compound & symmetry & case & method & remark & result \\
\hline
gaseous Co(CO)(NO)(SMe2) & - & name: carbonyl(dimethyl sulfide)(nitrosyl)cobalt & B2GP-PLYP-D3(BJ)//ωB97X-D3(BJ) & not checked against measurements; an electronic state is unsure & vertical ionization energy 7.54 eV; adiabatic ionization energy 7.38 eV \\
supported In_4 cluster on Ru(0001) with a quarter-monolayer (2×2) adlayer of hcp-site O & - & unreacted adsorbed state & RPBE & the same calculation in r2SCAN+rVV10 missed its lab check & energy of the heaped or upright form less the flat-lying form 0.48 eV \\
monoclinic InGaZnO$_{4}$ & P2/m & tin on the indium site adjacent to an oxygen interstitial, Ga and Zn ordered in rows, charge +1, C1 symmetry, local vibrational mode: the only one, mainly a stretch of O-O & RPBE at r2SCAN's lattice & its lab check passed, but had no case like this; the structure may be metastable in r2SCAN & harmonic wavenumber 962 cm-1 \\
clean (001) surface of silicon with 2×1 periodicity & - & reaction Ge2H6(g) → Ge2H5* + H* (dissociative adsorption) at neighbouring atoms of two dimers in one row (bare Si and bare Si), 2.36 nm² supercell & transition-state theory on r2SCAN+rVV10 & this method missed its lab check on barriers & log10 of the rate constant of crossing the barrier in s⁻¹ (from the adsorbed state, 1000 °C) 11.2 \\
geminal-silanol-terminated α-quartz SiO$_{2}$(0001) (9.7 OH nm⁻²) & - & etch step (*O)Si(OH)3 + H3PO4(g) → *OH + Si(OH)3(OPO(OH)2)(g) (H3PO4 breaking the last Si-O back bond; once the site has reacted with 1 H2O), cell area 1.44 nm² & r2SCAN+rVV10 & - & zero-point correction to the activation barrier (from the adsorbed state) -0.05 eV; zero-point correction to the transition-state energy (relative to the separated reactants) 0.02 eV; zero-point correction to the adsorption energy before reaction 0.07 eV; zero-point correction to the reaction energy (from the separated reactants to the separated products) 0.01 eV \\
reaction RhCp(CO)2* → RhCp(CO)* + CO* on Si-terminated MnP-type RhSi(011) (axes b < a < c) & - & - & rev-vdW-DF2 & this method missed its lab check; the barrier may be too low, as DFT didn't follow the whole path & activation barrier from the adsorbed reactant 0.45 eV; energy of the transition state relative to the gas-phase reactant -1.52 eV \\
gas-phase ligand exchange between AlCl3 and BH3 to form AlHCl2 and BH2Cl & - & - & PBE0-D3(BJ)//ωB97X-D3(BJ) & not checked against measurements & reaction enthalpy at 298 K 41.8 kJ/mol \\
clean W(110) & - & ordered monolayer of the thiol C6H6S (R-SH → RS* + ½ H2, R = phenyl), 2-molecule cell, 4.04 molecules/nm² & optB88-vdW on rev-vdW-DF2 geometries & not checked against measurements & reaction energy per molecule (from the uncoated surface and the gas, negative if favourable) -2.71 eV \\
dissociative (e,2e) reaction of gas-phase HfF$_{2}$Cl leading to neutral HfFCl and the F⁺ ion & - & - & ωB97M-V//ωB97X-D3(BJ) & not checked against measurements & thermochemical threshold energy at 0 K 24.11 eV \\
bare Mo(110) & - & inhibitor layer of CF3C2H4SH (bound by CF3C2H4SH → C3H4SF3* + ½ H2), 1.54 nm² cell & rev-vdW-DF2//r2SCAN+rVV10 & r2SCAN+rVV10 missed its lab check on layers' densities and losses; its electronic state is in doubt & saturation coverage (until sites run out or further molecules gain over 1.8 eV less than the first) 5.9 molecules per nm² \\
CH$_{4}$ adsorbed on Rh(111) with a precoverage of 7.9 CH$_{3}$ nm⁻² & - & supercell area of 1.01 nm² & rev-vdW-DF2 & this method missed its lab check on clean surfaces; the search may have missed a lower arrangement of the layer & adsorption energy (negative if bound) -0.12 eV; change in adsorption energy from the clean surface (positive if weaker) 0.02 eV \\
gas-phase reaction cyclo[CH(SiH3)CHCHCHCH] → Cp + SiH3 & - & - & r2SCAN-D4//PBE0-D3(BJ) & - & reaction enthalpy at 298 K 271.6 kJ/mol \\
pseudomorphic In0.5Al0.5As on In0.5Ga0.5As(001) & - & Ga atom (bonded to 4 As at 2.49 Å; 2.2 Å into the In0.5Ga0.5As from the interface) in a stack & PBEsol ΔSCF on HSE06 geometries & atoms' shifts narrowly missed their lab check; one small model of the interface; the alloy is an ordered stand-in & core-level Ga 2p binding-energy shift (relative to the mean line inside the In0.5Ga0.5As) 0.02 eV; initial-state part of the Ga 2p shift (relative to the mean line inside the In0.5Ga0.5As) 0.00 eV; final-state (screening) part of the Ga 2p shift (relative to the mean line inside the In0.5Ga0.5As) 0.02 eV \\
β-Ga2O3 & C2/m & interstitial Fe & DD-RSH-CAM & - & distance from the Fe atom to its nearest neighbour, O (charge +5) 1.89 Å; distance from the Fe atom to its nearest neighbour, O (charge +4) 1.90 Å; distance from the Fe atom to its nearest neighbour, O (charge +3) 1.86 Å; distance from the Fe atom to its nearest neighbour, O (charge +2) 1.80 Å; distance from the Fe atom to its nearest neighbour, O (charge +1) 1.81 Å \\
graphite(0001) & - & one impact of a neutral 14 eV Ar atom, incident at 60° from the normal, on a line that passes 1.79 Å from C at the top and 1.37 Å from C at the top, slab at 0 K & PBEsol molecular dynamics & not checked against measurements; one trajectory, not a mean & greatest depth of the Ar (below the host's highest atom, negative above it) -1.87 Å; greatest recoil energy of any of the slab's atoms 0.68 eV \\
gas-phase DEA channel CH$_{3}$CCl$_{3}$ + e⁻ → CCl$_{3}$CH$_{2}$⁻ (as loosely bound fragments) + H & - & parent molecule: 1,1,1-trichloroethane & CCSD(T)//ωB97X-D3(BJ) & not checked against measurements & thermochemical threshold energy at 0 K 0.90 eV \\
bare NiSi (010) substrate (Pnma axes, b < a, c) & - & surface Si atom (bonded to 4 Ni and Si; level with the surface's top heavy atom; one of 4 alike) & r2SCAN ΔSCF on r2SCAN+rVV10 geometries & its lab check passed, but had no case like this; the thin slab distorts; the surface is metastable, as it has a lower form & core-level Si 2p3/2 binding energy (from the Fermi level, calibrated to one measured line) 98.99 eV; core-level Si 2p3/2 binding-energy shift (relative to the substrate's own line) -0.58 eV; initial-state part of the Si 2p3/2 shift (relative to the substrate's own line) -0.18 eV; final-state (screening) part of the Si 2p3/2 shift (relative to the substrate's own line) -0.40 eV \\
HfO$_{2}$ (amorphous, 6.7 surface OH per nm²) & - & C atom (bonded to 2 H, O and C) of intact adsorbed BuOH, coverage 0.84 × 10¹⁴ cm⁻² & HSE06 ΔSCF on r2SCAN+rVV10 geometries & not checked against measurements; one small patch, and a learned potential made the glass & core-level C 1s binding-energy shift (relative to C bonded to 2 H, O and C in gaseous BuOH) -0.70 eV \\
a free-standing (001) film of 6 cation layers cut from polar orthorhombic (Pca21) ZrO2 & - & polar axis c, with 1 H2O taken up on each face and 1 × (H⁺ taken off on the positive face and H⁺ added on the negative face) per 27 Å² cell & PBEsol on r2SCAN+rVV10 geometries & not checked against measurements; rough, as the bare film leaves this phase & energy change from the bare film (per cell, taking up H2O, negative if favorable) -3.101 eV \\
Cl segregant at the Ta-terminated Mo(110)/WC-type TaN(0001) coincidence interface & - & solute occupying the most open Mo site, one per 1.05 nm², surface cells matched 15:14, rotated by 0.4°, TaN strained 1.4% and -0.7% & DFT (r2SCAN) & not checked against measurements; an idealized interface, with no sites tried inside the TaN & segregation energy from a substitutional site in bulk Mo (negative if bound) -0.49 eV \\
C$_{2}$H$_{5}$_ads → C$_{2}$H$_{4}$_ads + H_ads on aluminum-terminated Al$_{3}$Ta(110) & - & - & r2SCAN+rVV10//rev-vdW-DF2 & not checked against measurements & reaction energy (each species adsorbed separately) 0.89 eV \\
gas-phase dissociative ionization e⁻ + BMe3(AsH3) → BMe2(AsH3)⁺ + CH3 + 2 e⁻ & - & - & r2SCAN-D4//ωB97X-D3(BJ) & not checked against measurements & thermochemical threshold energy at 0 K 9.11 eV \\
perovskite-structured LaAlO$_{3}$ & - & (001)-oriented film under -1% biaxial strain, space group I4/mcm, pseudocubic axes with a ≤ b, single domain, 0 K, constant strain & DFT (PBEsol) & not checked against measurements & mean static permittivity 25.8; static permittivity normal to the film 27.3; static permittivity along a 25.1; static permittivity along b 25.1; static permittivity along c 27.3 \\
amorphous multicomponent oxide with In, Ga and Zn cations in a mole ratio of 3:1:1 & - & O atom (bonded to 3 In and 1 Zn; 3.16 Å from the defect) at an O vacancy (charge +2; the missing O was bonded to 2 In and 1 Zn; nearest metals In at 2.6 Å, In at 2.6 Å, Zn at 2.9 Å, Ga at 3.1 Å and In at 3.5 Å) & LAK on r2SCAN geometries & such values missed their lab check; a learned potential made the glass; includes a lasting rearrangement of the glass & quadrupole coupling C_Q of ¹⁷O 1.33 MHz \\
H-capped germanium (100)-(2×1) surface, one H on each atom of the dimers & - & reaction Ge-H* + SiH2Cl2 → Ge-Cl* + SiH3Cl, surface cell area 1.28 nm² & rev-vdW-DF2//r2SCAN+rVV10 & r2SCAN+rVV10 missed its lab check on barriers & activation barrier (from the adsorbed state) 1.16 eV; transition-state energy (relative to the separated reactants) 0.90 eV \\
the reaction iPr-dad* → CH3CH(CH3)NCHCNCH(CH3)CH3* + H* on Si-terminated CoSi2(111) & - & iPr-dad: 1,4-diisopropyl-1,4-diazabutadiene & harmonic transition-state theory on rev-vdW-DF2 & this method missed its lab check on barriers; the barrier may be too low, as DFT didn't follow the whole path & log10 of the forward rate constant in s⁻¹ (200 °C) 9.5; log10 of the forward rate constant in s⁻¹ (300 °C) 10.3; log10 of the forward rate constant in s⁻¹ (400 °C) 10.9; log10 of the backward rate constant in s⁻¹ (300 °C, per site at unit coverages) 7.0; log10 of the reaction probability per collision from the gas (300 °C) 0.0 \\
XeF2 adsorbed on a free monolayer of h-BN & - & coverage 0.74 per nm², reacted: split into Xe (unbound) and 2 × F (on B), 2 Xe-F bonds opened & rev-vdW-DF2//r2SCAN+rVV10 & not checked against measurements; other products may be lower & reactive adsorption energy from the gas (negative if exothermic) -0.43 eV \\
gas-phase DEA reaction MnO$_{2}$Cl + e⁻ → MnOCl + O⁻ & - & - & ωB97M-V//ωB97X-D3(BJ) & not checked against measurements; unsure, as CCSD(T) disagrees; a ground state's spin is unsure; spin-contaminated & thermochemical threshold energy at 0 K 1.64 eV \\
non-crystalline Ga-Zn oxide of metal composition Ga:Zn = 1:5 & - & Ga atom (neighbours O at 1.82, 1.82 and 1.83 Å; nearest metal Ga at 2.90 Å; 1.79 Å from the defect) at an O vacancy (charge +1; the missing O was bonded to 2 Ga and 1 Zn; nearest metals Ga at 1.8 Å, Ga at 2.0 Å, Zn at 2.6 Å, Zn at 3.0 Å and Zn at 3.4 Å) & DFT (r2SCAN) & not checked against measurements; a learned potential made the glass; this method's Ga and In couplings were 30 to 70% too small in two measured radicals; the isotropic part lacks core polarization; this form is never the stable one in HSE06 & isotropic ⁶⁹Ga hyperfine coupling 551 MHz; principal ⁶⁹Ga hyperfine value (smallest in size) 504 MHz; principal ⁶⁹Ga hyperfine value (middle in size) 507 MHz; principal ⁶⁹Ga hyperfine value (largest in size) 642 MHz \\
the reaction Ir(EtCp)(cod)* → Ir(cyclo[CCH2CH2CHCHCH2CH2CH])(EtCp)* + H* on Si-terminated IrSi(011) (axes b < a < c) & - & cod: 1,5-cyclooctadiene & rev-vdW-DF2 & the barrier may be too low, as DFT didn't follow the whole path; the barrier may be far too high, as the path may not begin at the reactant's lowest pose & C-H distance in the transition state (breaking bond) 1.57 Å; magnitude of the transition state's imaginary frequency (rigid slab) 497 cm-1; net Bader charge on the adsorbate in the transition state 0.00 e; zero-point correction to the forward barrier -0.11 eV \\
gas-phase dissociative electron attachment e⁻ + SiMeI3 → SiI3 + CH3⁻ & - & - & B2GP-PLYP-D3(BJ)//ωB97X-D3(BJ) & not checked against measurements & thermochemical threshold energy at 0 K 3.57 eV \\
alpha-Al2O3 & R-3c & C on O's site & hybrid DFT (HSE06) & - & zero phonon line (electron capture at charge 0) 4.36 eV; relaxation energy (electron capture at charge 0) 1.53 eV; mean phonon energy (electron capture at charge 0) 82 meV; lower bound on the Huang Rhys factor (electron capture at charge 0) 18.7; classical barrier to nonradiative capture (electron capture at charge 0) 1.31 eV; emission peak if radiative (electron capture at charge 0) 2.83 eV \\